θ-CuAl2 symmetric tilt grain boundary (112)[1-10] with substitutional Ag on Al sites, solute coverage of 1.21 nm⁻² by RPBE (remark: not checked against measurements; may include another fault beside the boundary; a lower structure may exist) -> E_seg (best site, relative to the matching site in bulk CuAl2, negative if bound) -0.54 eV
bare W(110) slab, C atom (in C8H21N2Si; bonded to H, N and C, and to 2 W of the surface) of reacted SiH2(NEt2)2 (split into C8H21N2Si (on W) and H (on W)), surface concentration Γ = 0.67 nm⁻² by r2SCAN on r2SCAN+rVV10 geometries (remark: other products may be lower) -> Q_Bader of C (ground state) 0.01 e, Bader charge of C with the core hole (hole charge included) -0.81 e, Bader electrons gained by the adsorbate upon core-hole creation (overestimates the charge transfer) 0.71
the reaction Al(C2H5)3(g) + 1/4 [CuCl]4(g) → Cu(s) + Al(C2H5)2Cl(g) + 1/2 C2H4(g) + 1/2 C2H6(g) by CCSD(T) with measured sublimation enthalpies -> ΔH_rxn(298 K) -0.97 eV
orthorhombic hafnium oxide (HfO2) (Pca21, No. 29), Si_Hf-C_O associate, charge +1, at a 4-fold site of O, C1 symmetry, local vibrational mode: the 3rd highest of 4 by DFT-r2SCAN (remark: its lab check passed, but had no case like this) -> harmonic vibrational frequency shift on substituting ¹³C for the defect's ¹²C -2.7 cm^-1, ²⁸Si→³⁰Si isotope shift of the harmonic frequency for the defect's Si atom -5.1 cm^-1, change in harmonic vibrational frequency on ¹⁸O labelling of one ¹⁶O lying 1.66 Å from the Si of the defect -8.2 cm^-1
wurtzite GaN (P63mc), Fe on Ga's site next to Ge on Ga's site, charge +1, spin 5/2, about Cs symmetry, nucleus: Ga with 4 N at 1.95 Å, 3.19 Å from the atom with the most spin by r2SCAN on HSE06 geometries -> ⁶⁹Ga nuclear quadrupole coupling eQV_zz/h 2.66 MHz, net unpaired spin inside the atomic Voronoi polyhedron 0.012 electrons
adsorbate-free Ta(110) surface, ordered monolayer of the thiol C11H24S (R-SH → RS* + ½ H2, R = undecyl) by rev-vdW-DF2 (remark: this kind of calculation missed its lab check) -> grafting density σ with minimum energy per molecule (σ = 3.72, 4.35 or 5.21) 3.72 molecules/nm²
amorphous In-Ga mixed oxide with a molar In-to-Ga ratio of 1:5, Ga atom (bonded to 4 O; 3.75 Å from the defect) at an O vacancy with one H 3.2 Å away (charge -1; as H on metal; the missing O was bonded to 3 Ga; the metals nearest to the vacant site are Ga at 1.6 Å, In at 1.8 Å, Ga at 2.1 Å, Ga at 3.1 Å and Ga at 3.4 Å) by DFT-r2SCAN (remark: not checked against measurements; a learned potential made the glass; metals trap two of the electrons, and in HSE06 such forms are almost never as stable as charge +1; without the cell's charged background, about 0.2 eV higher per unit of positive charge; with the core hole its sign may differ) -> ΔE_B(Ga 1s, initial state) with respect to the pristine-film Ga average -0.30 eV, Ga 1s BE shift (initial state only, same atom, defective minus pristine) -0.10 eV
amorphous In-Zn mixed oxide with a molar In-to-Zn ratio of 1:3, H atom (neighbours Zn at 1.62 Å (which has 3 O), In at 1.97 Å (6 O); nearest O at 2.52 and 2.67 Å) at an O vacancy holding one H (charge 0; as H on metal; the missing O was bonded to 2 In and 2 Zn; nearest metals In at 2.0 Å, Zn at 2.1 Å, Zn at 2.3 Å, In at 2.6 Å and Zn at 2.7 Å) by HSE06 on r2SCAN geometries (remark: not checked against measurements; a learned potential made the glass; it may ionize in a larger cell; this form is never the stable one in HSE06) -> isotropic hyperfine coupling a_iso(¹H) 11 MHz, ¹H hyperfine interaction along the principal axis of weakest coupling 10.0 MHz, A_mid(¹H) (hyperfine principal value of intermediate magnitude) 10.5 MHz, largest-magnitude principal value of the ¹H hyperfine tensor 12.5 MHz
α-AlF3(01-12) at its fivefold site, reaction Al(dmae)2* + F* → Al vacancy + AlF(dmae)2(g) (dmae = 2-dimethylaminoethoxide) at a top Al atom (originally bonded to 5 F), 1.92 nm² cell by ωB97M-V//r2SCAN+rVV10 (remark: not checked against measurements; a state may be metastable) -> etch product desorption energy 5.95 eV
regular Si-N bond near the Si3N4/Si(001) interface, 1.7 Å into the amorphous Si3N4 from interface 2, total charge 0, reaction: among the atoms of Si-N + H2, a step that breaks H-H and forms Si-H and N-H by DFT-r2SCAN (remark: one path at one site in one model; not checked against measurements) -> initial-state energy relative to the isolated neutral site and gas-phase H2 0.79 eV, energy change from the isolated neutral site and gaseous H2 to the final state 2.08 eV
MgO (Fm-3m), B on Mg's site next to Ti on Mg's site, charge 0, spin 3/2, about C1 symmetry, nucleus: Ti with 6 O at 2.08 to 2.26 Å, part of the defect and with the most spin by PBEsol on HSE06 geometries (remark: not checked against measurements; a state with opposed spins is lower; the ground state is unsure) -> ⁴⁷Ti QCC -21.0 MHz
bcc Mo Σ3 (111)[1-10] symmetric tilt grain boundary containing Ir solute, solute concentration at the boundary of 1 atom/0.69 nm² by DFT-r2SCAN (remark: only its sign was checked against measurements) -> Rice-Wang embrittlement energy per solute atom, signed negative for embrittlers and positive for cohesion enhancers, solute at its lowest-energy site on either fracture surface 0.55 eV, solute-induced change in work of separation, with the solute at its most stable site on either fracture surface 0.13 J m⁻²
reaction HN(CH3)2* → N(CH3)2* + H* on Al-terminated γ-TiAl(110) precovered with 17.5 Al per nm², simulation cell of 1.37 nm² in the surface plane by harmonic transition-state theory on optB88-vdW//rev-vdW-DF2 (remark: the same calculation in rev-vdW-DF2 missed its lab check on clean surfaces' barriers) -> log10 of the forward rate coefficient in s⁻¹ at 200 °C 7.2, log10 of the forward rate coefficient in s⁻¹ at 300 °C 8.3, log10 of the forward rate coefficient in s⁻¹ at 400 °C 9.0, base-10 logarithm of the per-site reverse rate constant in s⁻¹ at 300 °C and unit coverages 3.5, log₁₀ of the surface reaction probability per collision from the gas phase at 300 °C -0.1
an intermediate of the gas-phase ligand exchange AlF3 + In(CH3)3 → Al(CH3)F2 + In(CH3)2F, singlet, with both the old and the new bonds by ωB97X-D3(BJ) -> molar entropy at 298 K and 1 bar referenced to the isolated reactants -172.7 J/(mol K), net charge of the first reactant fragment from Hirshfeld population analysis -0.34 e
gaseous MnEt(CO)4, name: tetracarbonyl(ethyl)manganese by binary-encounter-Bethe (BEB) theory on G0W0 levels//ωB97X-D3(BJ) (remark: not checked against measurements) -> total electron ionization cross section at 10 eV 0.509 Å², total electron ionization cross section at 12 eV 1.22 Å², total electron ionization cross section at 15 eV 2.45 Å², total electron ionization cross section at 20 eV 6.42 Å², total electron ionization cross section at 30 eV 13.3 Å², total electron ionization cross section at 50 eV 19.7 Å²
HZO (HfZrO4) (Pc, No. 7), N_O-C_O associate, polar orthorhombic phase, Hf–Zr alternating (001) planes, charge -1, O sites of coordination 4 and 3, C1-symmetric by DFT-r2SCAN -> bond length r(N–C) in the defect centre 1.514 angstrom, net μ_spin 0 μ_B